Compound, Symmetry, Method, Volume [Å³/atom]
Hg₄SrBa, P6/mmm, r2SCAN meta-GGA, 31